Relaxed structures from a DFT study of Zn on Hf's site near the interface of amorphous HfO2 on amorphous InGaZn4O7

They can include metastable forms and reference structures, such as a clean host or a free molecule. Learned potentials proposed many of the starting structures, and made any amorphous part.

A periodic cell (Ga11Hf39In11O157Zn45, charge -1, net moment 1 μB), relaxed in r2SCAN:
263
Lattice="11 0 0 0 11 0 0 0 26.5684" pbc="T T T"
O 4.379 8.604 0.178
O 10.958 7.098 0.554
O 2.941 6.474 0.686
In 1.446 2.486 0.836
O 6.782 8.948 0.904
O 9.721 9.476 0.851
Zn 0.176 10.747 1.036
Zn 7.343 7.082 1.095
O 6.172 5.527 1.323
Zn 5.911 1.767 1.405
O 1.286 4.451 1.477
Zn 2.845 8.346 1.472
O 5.159 10.958 1.532
O 1.838 9.928 1.602
In 7.998 10.493 1.57
O 10.852 1.544 2.024
Zn 4.426 6.009 1.97
Zn 3.322 0.043 2.165
Zn 10.171 7.915 2.162
O 7.803 1.414 2.324
O 2.619 1.846 2.471
Zn 5.54 9.119 2.481
O 5.414 3.203 2.584
O 8.901 4.105 2.675
Zn 6.925 4.345 2.691
Ga 9.301 2.341 2.772
O 8.43 7.239 2.771
O 4.252 7.783 2.898
Zn 1.477 5.156 3.215
O 3.457 5.399 3.615
O 7.047 9.936 3.568
Zn 0.989 1.824 3.709
In 3.738 3.193 3.726
O 0.121 6.489 3.65
O 10.257 9.158 3.899
O 3.989 10.582 4.023
In 9.05 5.697 4.111
Zn 5.795 0.222 4.365
O 1.723 3.506 4.45
Zn 8.209 8.668 4.427
O 9.964 1.869 4.515
O 7.095 4.874 4.618
Ga 3.628 7.03 4.608
O 2.194 8.336 4.576
Zn 10.143 10.927 4.701
Ga 0.405 7.943 4.757
O 5.034 2.047 5.027
O 1.259 0.28 5.092
Ga 2.734 10.019 5.163
Zn 6.366 3.353 5.458
O 8.28 7.19 5.657
O 5.048 7.362 5.733
Zn 1.052 4.682 5.917
O 10.051 4.954 5.855
Zn 9.565 3.063 6.097
Zn 6.535 6.133 6.096
O 8.901 10.391 6.091
O 2.381 6.088 6.265
O 6.014 10.836 6.375
Ga 1.176 1.348 6.635
O 0.092 7.933 6.566
O 7.771 2.418 6.722
Zn 5.362 8.977 6.749
Zn 4.679 1.295 6.761
Ga 7.695 0.5 6.919
O 0.458 2.994 6.933
O 5.342 4.486 6.859
O 3.299 9.477 6.875
In 9.464 6.572 7.318
O 2.852 1.121 7.373
Zn 10.209 9.573 7.353
Zn 3.72 5.309 7.474
Zn 2.006 7.674 7.537
O 0.078 0.325 7.711
O 7.61 5.54 7.951
In 6.577 3.658 8.402
O 6.342 8.344 8.353
O 5.231 2.013 8.501
Ga 2.681 10.462 8.451
O 7.714 0.274 8.733
Zn 0.651 3.874 8.727
O 10.644 5.525 8.723
O 9.393 8.393 8.72
O 3.494 6.908 8.844
O 1.452 9.11 8.81
O 2.61 4.151 8.865
Zn 3.325 2.369 9.208
Ga 0.255 0.929 9.454
Zn 4.642 8.357 9.488
Zn 5.785 0.535 9.6
In 6.731 6.459 9.61
O 4.224 10.263 9.555
O 2.066 0.787 9.808
In 7.701 9.338 9.789
O 10.752 2.603 9.894
O 5.338 4.889 9.987
In 10.922 8.933 10.274
Zn 8.295 1.385 10.404
O 7.379 3.138 10.382
In 3.282 5.498 10.437
O 10.11 10.876 10.374
Ga 10.283 5.892 10.464
O 8.432 6.109 10.865
O 6.072 7.993 10.879
O 4.052 2.134 11.05
O 0.572 7.101 10.971
O 6.953 0.001 11.088
Zn 5.583 3.371 11.345
In 3.368 0.035 11.497
O 8.938 8.842 11.473
Zn 8.412 4.276 11.662
O 10.426 4.562 11.758
Zn 10.824 2.641 11.869
O 1.619 9.838 11.863
O 3.721 6.913 12.045
O 2.285 4.591 12.082
Zn 2.087 7.985 12.064
Zn 9.335 10.631 12.207
O 9.107 1.633 12.26
Zn 2.761 2.685 12.5
Zn 8.241 7.376 12.534
O 4.732 9.793 12.485
Ga 5.134 7.997 12.628
Zn 6.369 10.793 12.939
O 5.138 4.049 13.111
Zn 0.527 5.55 13.084
O 1.002 1.842 13.2
O 6.5 7.012 13.442
O 3.722 0.981 13.461
Zn 3.515 5.225 13.546
O 8.168 4.118 13.572
Zn 1.036 10.842 13.554
O 6.552 1.63 13.734
O 1.351 7.246 13.652
Ga 8.282 2.291 13.834
O 9.527 6.675 13.831
O 10.212 10.019 13.803
Zn 6.461 5.047 14.079
O 7.198 9.59 14.238
Zn 10.691 8.163 14.286
O 3.017 3.267 14.469
O 4.496 8.366 14.648
Hf 4.857 2.28 14.672
O 10.981 4.403 14.699
Zn 4.019 10.356 14.679
O 2.057 9.96 14.965
O 9.301 1.493 15.124
Hf 1.187 2.902 15.141
O 3.157 5.956 15.308
Hf 9.305 5.383 15.422
Hf 2.452 7.891 15.395
Hf 8.78 10.326 15.357
Hf 6.516 7.88 15.502
O 7.296 5.937 15.652
O 5.277 3.872 15.907
O 4.817 0.763 16.022
O 0.535 7.647 16.045
O 8.472 8.354 16.082
O 8.307 3.799 16.229
O 0.719 1.497 16.416
O 10.345 9.952 16.501
O 7.603 0.427 16.588
Zn 1.197 10.522 16.813
O 1.972 3.663 16.889
Hf 3.569 4.891 16.997
O 5.316 6.513 16.981
O 5.866 9.098 16.98
Hf 8.831 2.056 17.171
O 2.889 8.604 17.186
O 9.739 6.063 17.251
Hf 6.674 4.661 17.394
Hf 10.147 8.109 17.452
Hf 5.88 0.066 17.686
O 2.092 0.691 18.104
O 10.279 3.551 18.089
Hf 4.465 7.928 18.167
O 7.285 2.778 18.267
O 10.061 1.032 18.398
Hf 0.909 2.375 18.427
O 4.914 4.185 18.426
O 3.045 6.192 18.427
O 7.628 5.761 18.81
O 0.097 9.411 18.771
O 8.631 8.619 18.863
O 4.723 9.871 18.946
O 7.425 0.189 19.075
O 5.094 1.474 19.208
Hf 9.553 5.133 19.222
O 2.251 3.726 19.409
O 0.338 6.848 19.358
Hf 9.34 10.542 19.594
O 5.611 7.395 19.841
Hf 4.17 3.215 20.054
Hf 1.851 5.646 20.124
Hf 7.197 1.937 20.292
Hf 7.63 7.66 20.285
O 8.63 3.591 20.363
Hf 1.03 8.754 20.377
O 0.589 1.95 20.473
O 2.356 10.338 20.459
Hf 4.34 10.946 20.547
O 2.721 7.571 20.702
O 10.914 4.666 20.768
O 8.94 1.067 20.898
O 8.978 6.394 20.947
O 5.892 3.376 21.1
O 10.871 10.331 21.115
O 3.334 1.645 21.177
O 3.634 5.038 21.207
O 8.349 9.46 21.297
O 6.131 0.501 21.457
Hf 9.995 2.695 21.548
Hf 4.666 7.326 21.661
Hf 1.56 0.711 21.794
O 4.668 9.416 21.883
O 10.946 7.96 22.078
O 6.674 7.97 22.178
O 1.408 5.903 22.337
Hf 10.223 5.859 22.473
O 7.86 2.501 22.702
O 5.763 5.85 22.669
Hf 6.534 10.018 22.734
Hf 9.835 9.835 22.841
O 10.845 1.149 22.95
O 1.765 3.264 22.966
Hf 6.54 4.022 22.958
O 1.711 9.695 22.964
O 10.306 3.893 23.204
Hf 2.992 4.684 23.151
O 8.285 5.452 23.447
O 3.577 7.219 23.383
Hf 1.554 7.701 23.433
O 4.636 3.448 23.638
O 8.243 10.841 23.583
O 2.353 0.99 23.765
O 8.822 8.223 23.79
Hf 7.092 7.036 24.086
O 5.702 0.552 24.247
Hf 0.546 2.462 24.462
O 10.983 6.693 24.488
O 6.013 8.848 24.529
Hf 7.76 1.492 24.656
O 10.796 9.629 24.698
Hf 4.045 1.86 24.849
Zn 9.134 4.114 24.893
O 2.495 5.627 24.904
O 7.173 3.554 24.984
Hf 1.836 10.414 24.952
O 9.544 2.062 25.119
O 5.592 6.098 25.281
O 2.16 8.4 25.267
Hf 3.908 7.153 25.491
O 2.388 2.877 25.593
Hf 9.855 8.059 25.625
O 10.979 4.082 25.747
O 3.639 10.998 25.768
O 8.195 6.961 25.911
O 0.817 0.837 26.047
Hf 5.541 10.164 26.067
O 7.255 0.391 26.336
Zn 5.894 4.376 26.263
O 5.088 2.583 26.381
Hf 1.092 5.619 26.401

A periodic cell (Ga11Hf39In11O157Zn45), relaxed in r2SCAN:
263
Lattice="11 0 0 0 11 0 0 0 26.5684" pbc="T T T"
O 4.38 8.602 0.098
O 10.938 7.102 0.54
O 2.941 6.464 0.637
In 1.478 2.514 0.831
O 6.75 8.954 0.913
O 9.707 9.479 0.89
Zn 7.328 7.099 1.115
Zn 0.126 10.79 1.056
O 6.166 5.533 1.305
Zn 5.887 1.79 1.43
Zn 2.862 8.363 1.426
O 1.87 9.972 1.368
O 1.284 4.474 1.452
O 5.173 10.972 1.495
In 7.972 10.494 1.581
O 10.855 1.573 2.018
Zn 4.417 6.008 1.958
Zn 3.322 0.056 2.112
Zn 10.151 7.911 2.178
O 7.795 1.436 2.282
O 2.624 1.852 2.461
Zn 5.528 9.14 2.517
O 5.39 3.236 2.579
O 8.892 4.116 2.675
Zn 6.917 4.359 2.698
Ga 9.291 2.351 2.772
O 8.411 7.245 2.777
O 4.22 7.798 2.854
Zn 1.464 5.171 3.201
O 3.447 5.417 3.599
O 0.114 6.511 3.624
O 7.044 9.952 3.577
Zn 0.981 1.838 3.708
In 3.731 3.209 3.741
O 10.263 9.178 3.898
O 3.993 10.574 3.965
In 9.031 5.711 4.118
Zn 5.787 0.239 4.377
O 1.712 3.528 4.424
O 9.958 1.869 4.511
Zn 8.217 8.722 4.502
O 7.082 4.869 4.622
Ga 3.621 7.041 4.601
O 2.194 8.358 4.578
Ga 0.403 7.954 4.747
Zn 10.152 10.935 4.734
O 5.026 2.056 5.032
O 1.281 0.299 5.087
Ga 2.761 10.039 5.157
Zn 6.374 3.349 5.487
O 8.262 7.191 5.67
O 5.063 7.386 5.692
O 10.051 4.962 5.842
Zn 1.052 4.704 5.908
Zn 9.573 3.07 6.104
Zn 6.521 6.131 6.096
O 8.901 10.347 6.099
O 2.405 6.096 6.255
O 6.033 10.844 6.366
O 0.077 7.901 6.545
Ga 1.183 1.366 6.635
O 7.784 2.412 6.726
Zn 5.397 8.979 6.748
Zn 4.696 1.293 6.775
Ga 7.716 0.487 6.936
O 0.484 3.023 6.916
O 5.348 4.496 6.882
O 3.361 9.514 6.858
In 9.46 6.571 7.323
O 2.858 1.137 7.374
Zn 10.275 9.563 7.377
Zn 3.715 5.299 7.499
Zn 2.015 7.674 7.505
O 0.011 0.39 7.673
O 7.617 5.527 7.97
In 6.587 3.652 8.428
O 6.376 8.354 8.364
Ga 2.697 10.478 8.441
O 5.24 2.015 8.505
O 1.389 9.167 8.647
O 7.705 0.276 8.748
Zn 0.654 3.875 8.723
O 10.638 5.517 8.717
O 9.43 8.39 8.754
O 2.613 4.173 8.89
O 3.494 6.936 8.852
Zn 3.322 2.377 9.214
Ga 0.233 0.929 9.431
Zn 4.669 8.378 9.465
Zn 5.761 0.55 9.648
In 6.744 6.467 9.612
O 4.201 10.261 9.591
O 2.044 0.798 9.794
In 7.775 9.361 9.816
O 10.714 2.604 9.863
O 5.337 4.911 10.034
In 0.024 8.929 10.272
Zn 8.312 1.351 10.445
O 7.378 3.114 10.423
O 10.087 10.881 10.368
In 3.262 5.554 10.459
Ga 10.31 5.893 10.464
O 8.451 6.109 10.874
O 6.071 7.995 10.881
O 4.08 2.1 11.024
O 0.635 7.053 10.954
O 6.953 10.985 11.097
Zn 5.56 3.371 11.361
O 9.017 8.868 11.542
In 3.283 10.96 11.534
Zn 8.429 4.258 11.649
O 1.568 9.716 11.638
O 10.425 4.538 11.747
Zn 10.82 2.611 11.822
O 2.316 4.556 12.084
O 3.713 6.891 12.163
Zn 2.039 7.981 12.239
O 9.13 1.591 12.33
Zn 9.55 10.621 12.277
Zn 2.77 2.646 12.444
Zn 8.306 7.367 12.505
Ga 5.175 7.967 12.606
O 4.77 9.778 12.561
Zn 6.411 10.825 12.935
O 1.026 1.792 13.082
Zn 0.615 5.361 13.079
O 5.16 4.038 13.179
O 3.768 1.014 13.409
O 6.588 7.047 13.424
O 8.197 4.115 13.59
Zn 3.507 5.184 13.588
O 1.276 7.053 13.746
O 6.577 1.641 13.781
Ga 8.318 2.279 13.886
O 9.48 6.662 13.909
Zn 6.508 5.12 14.004
O 10.213 10.045 14.022
Zn 1.03 10.917 14.024
Zn 10.654 8.125 14.304
O 2.349 9.553 14.251
O 7.2 9.651 14.357
O 2.953 3.23 14.468
Zn 4.132 10.301 14.547
Hf 4.828 2.284 14.663
O 10.942 4.209 14.662
O 4.65 8.236 14.726
Hf 1.166 2.633 15.082
O 9.387 1.56 15.234
Hf 9.317 5.25 15.328
Hf 2.517 7.877 15.316
O 3.131 5.902 15.373
Hf 8.703 10.412 15.447
Hf 6.537 7.903 15.521
O 7.323 5.976 15.655
O 1.193 0.795 15.822
O 4.688 0.699 15.981
O 5.142 3.843 16.008
O 0.591 8.117 16.055
O 8.172 3.783 16.23
O 8.757 8.535 16.196
O 7.367 0.646 16.413
O 1.829 3.497 16.846
Hf 3.417 4.798 17.036
O 5.359 6.581 16.995
O 3.016 8.88 17.016
O 5.991 9.129 17.048
Hf 8.636 2.117 17.228
O 9.902 5.951 17.153
Zn 1.838 10.491 17.29
Hf 6.586 4.775 17.37
O 9.719 10.543 17.375
Hf 5.777 0.12 17.621
Hf 10.336 7.931 17.576
O 10.17 0.805 18.03
Hf 4.452 7.956 18.139
O 10.161 3.3 18.186
O 2.964 6.323 18.323
O 2.296 0.974 18.391
O 7.22 2.97 18.366
O 4.852 4.329 18.471
O 0.585 9.323 18.549
Hf 1.086 2.414 18.55
O 7.673 5.864 18.756
O 7.471 0.354 18.898
O 4.654 9.92 18.919
O 8.862 8.519 18.956
O 5.123 1.538 19.206
Hf 9.528 5.069 19.215
O 2.297 3.873 19.313
O 0.247 6.808 19.274
Hf 9.205 10.505 19.561
O 5.578 7.429 19.804
Hf 4.189 3.26 20.057
Hf 1.804 5.711 20.145
Hf 7.166 2.018 20.313
Hf 7.626 7.61 20.25
O 8.585 3.698 20.443
Hf 1.066 8.848 20.384
Hf 4.326 0.007 20.53
O 0.584 1.996 20.496
O 8.979 1.181 20.693
O 10.925 4.67 20.73
O 2.68 7.585 20.715
O 2.378 10.346 20.657
O 8.951 6.365 20.956
O 10.781 10.33 20.995
O 5.87 3.447 21.107
O 3.347 1.715 21.198
O 3.575 5.041 21.222
O 8.236 9.529 21.19
O 6.148 0.521 21.392
Hf 9.983 2.745 21.552
Hf 4.673 7.342 21.661
O 4.71 9.437 21.829
Hf 1.573 0.801 21.856
O 10.937 7.945 22.033
O 6.699 7.946 22.139
O 1.377 5.885 22.329
Hf 10.171 5.9 22.51
O 7.826 2.497 22.639
O 5.743 5.865 22.651
Hf 6.584 10.007 22.651
O 10.8 1.152 22.928
O 1.692 3.16 22.887
Hf 9.941 9.834 22.873
Hf 6.527 4.049 22.982
O 1.448 9.731 23.023
Hf 2.908 4.598 23.136
O 10.28 3.931 23.203
O 3.579 7.33 23.368
Hf 1.545 7.688 23.42
O 8.258 5.46 23.473
O 8.287 10.854 23.493
O 4.602 3.459 23.62
O 8.862 8.223 23.738
O 2.359 0.946 23.795
Hf 7.091 7.072 24.086
O 5.715 0.595 24.216
Hf 0.494 2.457 24.489
O 10.963 6.725 24.468
O 6.075 8.894 24.473
Hf 7.747 1.453 24.618
O 2.449 5.658 24.823
O 10.704 9.725 24.806
Hf 4.057 1.856 24.851
Zn 9.106 4.113 24.91
O 7.155 3.528 24.966
Hf 1.806 10.416 25.04
O 9.521 2.078 25.104
O 5.59 6.1 25.249
O 2.109 8.392 25.255
O 2.371 2.923 25.535
Hf 3.897 7.139 25.456
Hf 9.838 8.091 25.65
O 10.959 4.106 25.727
O 3.655 0.011 25.763
O 8.165 7.023 25.905
Hf 5.557 10.165 26.047
O 0.799 0.899 26.055
O 7.299 0.342 26.282
Zn 5.893 4.38 26.265
O 5.07 2.594 26.387
Hf 1.082 5.639 26.383

A periodic cell (Ga11Hf39In11O157Zn45, charge +2), relaxed in r2SCAN:
263
Lattice="11 0 0 0 11 0 0 0 26.5684" pbc="T T T"
O 4.404 8.607 0.115
O 10.939 7.114 0.567
O 2.954 6.463 0.66
In 1.456 2.522 0.865
O 6.752 8.955 0.941
O 9.703 9.491 0.892
Zn 7.337 7.107 1.128
Zn 0.132 10.791 1.052
O 6.173 5.548 1.32
O 1.885 9.983 1.348
Zn 2.868 8.367 1.438
Zn 5.909 1.795 1.451
O 1.275 4.483 1.486
O 5.185 10.98 1.513
In 7.98 10.501 1.612
O 10.845 1.569 2.03
Zn 4.417 6.01 1.983
Zn 3.323 0.063 2.123
Zn 10.158 7.923 2.196
O 7.784 1.448 2.303
O 2.623 1.853 2.479
Zn 5.518 9.144 2.539
O 5.38 3.258 2.566
O 8.884 4.13 2.678
Zn 6.917 4.37 2.712
Ga 9.286 2.365 2.778
O 8.408 7.259 2.79
O 4.218 7.801 2.869
Zn 1.457 5.184 3.23
O 3.447 5.417 3.616
O 7.037 9.959 3.587
Zn 0.974 1.845 3.723
In 3.719 3.217 3.749
O 0.102 6.519 3.655
O 10.251 9.179 3.916
O 3.988 10.569 3.978
In 9.041 5.714 4.127
Zn 5.777 0.243 4.388
O 1.706 3.53 4.442
O 9.947 1.883 4.514
Zn 8.204 8.709 4.482
O 7.079 4.884 4.622
Ga 3.603 7.042 4.62
O 2.183 8.362 4.56
Zn 10.14 10.949 4.717
Ga 0.4 7.964 4.777
O 5.026 2.069 5.022
O 1.271 0.304 5.085
Ga 2.74 10.037 5.158
Zn 6.371 3.362 5.49
O 8.265 7.198 5.671
O 5.052 7.393 5.702
Zn 1.045 4.695 5.924
O 10.046 4.967 5.864
Zn 9.563 3.072 6.11
Zn 6.519 6.148 6.103
O 8.88 10.399 6.091
O 2.383 6.108 6.252
O 6 10.857 6.384
Ga 1.184 1.354 6.641
O 0.092 7.949 6.585
O 7.765 2.43 6.733
Zn 5.358 8.99 6.747
Zn 4.675 1.321 6.769
Ga 7.683 0.513 6.934
O 0.458 2.998 6.926
O 5.352 4.514 6.872
O 3.291 9.5 6.876
In 9.463 6.576 7.327
O 2.856 1.141 7.394
Zn 10.178 9.58 7.351
Zn 3.708 5.307 7.47
Zn 1.996 7.679 7.552
O 0.118 0.29 7.712
O 7.62 5.545 7.967
In 6.591 3.67 8.422
O 6.343 8.354 8.352
O 5.232 2.038 8.506
Ga 2.678 10.475 8.462
O 7.712 0.284 8.748
Zn 0.645 3.888 8.718
O 10.693 5.577 8.724
O 9.383 8.405 8.736
O 3.501 6.907 8.831
O 2.611 4.157 8.875
O 1.496 9.093 8.871
Zn 3.326 2.374 9.211
Ga 0.259 0.931 9.446
Zn 4.63 8.369 9.455
Zn 5.771 0.565 9.613
In 6.732 6.481 9.609
O 4.218 10.271 9.587
O 2.065 0.797 9.832
O 10.68 2.599 9.814
In 7.691 9.361 9.804
O 5.357 4.902 10.024
In 10.912 8.935 10.263
Zn 8.293 1.367 10.43
O 7.386 3.13 10.404
In 3.302 5.52 10.43
O 10.131 10.885 10.399
Ga 10.287 5.924 10.456
O 8.434 6.134 10.867
O 6.042 8.018 10.872
O 0.542 7.134 11.049
O 6.917 0.007 11.097
O 4.093 2.115 11.059
Zn 5.603 3.374 11.365
In 3.372 0.01 11.512
O 8.94 8.884 11.495
Zn 8.423 4.285 11.637
O 10.428 4.562 11.712
Zn 10.768 2.636 11.771
O 1.636 9.854 11.983
O 2.308 4.589 12.061
O 3.714 6.907 12.081
Zn 2.067 7.987 12.138
O 9.099 1.597 12.304
Zn 9.441 10.628 12.259
Zn 2.761 2.682 12.397
Zn 8.292 7.399 12.527
Ga 5.156 7.971 12.605
O 4.756 9.792 12.612
O 1.03 1.861 12.978
Zn 6.464 10.78 12.961
Zn 0.555 5.465 13.05
O 5.16 4.034 13.161
O 6.555 7.051 13.423
O 3.658 0.951 13.486
O 8.195 4.106 13.558
Zn 3.51 5.181 13.578
O 1.397 7.119 13.71
Zn 1.091 10.896 13.697
O 6.55 1.629 13.78
O 9.527 6.658 13.846
Ga 8.288 2.274 13.872
O 10.258 9.971 13.877
Zn 6.503 5.106 13.958
Zn 10.738 8.101 14.283
O 7.261 9.609 14.301
O 2.987 3.244 14.376
O 10.941 4.303 14.63
Zn 4.092 10.25 14.587
Hf 4.835 2.262 14.68
O 4.527 8.222 14.699
O 2.187 9.691 14.85
Hf 1.176 2.77 14.985
O 9.333 1.513 15.191
Hf 9.278 5.281 15.337
O 3.133 5.768 15.419
Hf 2.494 7.698 15.432
Hf 8.86 10.284 15.433
O 1.008 0.889 15.511
Hf 6.539 7.864 15.521
O 7.262 5.903 15.606
O 4.795 0.675 15.974
O 5.118 3.763 16.047
O 0.538 7.616 16.074
O 8.509 8.345 16.139
O 8.197 3.752 16.203
O 7.591 0.41 16.573
O 10.475 9.879 16.607
Zn 1.549 10.421 16.677
O 1.838 3.338 16.816
O 5.386 6.57 17.015
O 5.845 9.11 16.986
Hf 3.399 4.657 17.115
Hf 8.733 2.064 17.203
O 9.7 5.963 17.176
O 2.814 8.707 17.185
Hf 6.604 4.731 17.363
Hf 10.17 7.996 17.522
Hf 5.851 0.057 17.657
O 1.916 0.685 18.009
O 10.23 3.436 18.083
Hf 4.447 7.944 18.158
O 10.125 0.945 18.273
O 7.237 2.85 18.304
O 2.966 6.238 18.319
Hf 0.905 2.267 18.519
O 4.889 4.285 18.496
O 7.637 5.807 18.815
O 8.575 8.618 18.846
O 0.021 9.279 18.93
O 7.456 0.247 19.02
O 4.693 9.894 18.953
O 5.082 1.502 19.202
O 2.303 3.795 19.228
Hf 9.569 5.111 19.193
O 0.212 6.661 19.196
Hf 9.329 10.491 19.616
O 5.56 7.393 19.814
Hf 4.176 3.25 20.085
Hf 1.807 5.675 20.073
Hf 7.606 7.583 20.217
Hf 7.195 1.983 20.264
O 8.622 3.631 20.386
O 0.617 1.997 20.517
Hf 1.089 8.881 20.492
O 2.701 7.568 20.645
O 2.386 10.405 20.579
Hf 4.362 10.996 20.557
O 8.977 1.141 20.8
O 10.929 4.641 20.771
O 8.99 6.386 20.948
O 5.9 3.399 21.108
O 3.352 1.702 21.207
O 3.566 5.002 21.204
O 10.883 10.427 21.163
O 8.369 9.504 21.299
O 6.175 0.522 21.432
Hf 9.993 2.747 21.58
Hf 4.664 7.369 21.66
Hf 1.581 0.79 21.892
O 4.713 9.437 21.869
O 6.704 7.957 22.122
O 10.963 7.989 22.08
O 1.385 5.92 22.326
Hf 10.218 5.9 22.48
O 5.769 5.872 22.63
O 7.893 2.534 22.705
Hf 6.626 9.997 22.66
O 1.717 3.202 22.947
Hf 9.899 9.861 22.894
O 10.823 1.191 22.998
Hf 6.513 4.048 22.95
O 1.647 9.711 23.031
Hf 2.922 4.661 23.137
O 10.303 3.945 23.228
O 3.575 7.26 23.373
O 8.274 5.454 23.485
Hf 1.547 7.694 23.483
O 4.609 3.485 23.634
O 8.278 10.877 23.563
O 2.381 0.981 23.827
O 8.839 8.242 23.784
Hf 7.101 7.079 24.09
O 5.724 0.637 24.253
Hf 0.527 2.479 24.525
O 10.956 6.722 24.496
O 6.083 8.906 24.477
Hf 7.729 1.468 24.666
O 10.779 9.675 24.78
Hf 4.058 1.883 24.857
Zn 9.108 4.119 24.876
O 2.44 5.664 24.855
O 7.152 3.55 24.979
Hf 1.847 10.418 25.058
O 9.509 2.141 25.157
O 5.604 6.105 25.25
O 2.15 8.392 25.301
Hf 3.902 7.132 25.482
O 2.405 2.922 25.607
Hf 9.841 8.09 25.664
O 3.679 0.039 25.791
O 10.97 4.113 25.753
O 8.158 7.017 25.924
O 0.795 0.9 26.052
Hf 5.565 10.174 26.052
O 7.306 0.342 26.317
Zn 5.918 4.421 26.275
O 5.153 2.622 26.395
Hf 1.081 5.646 26.417
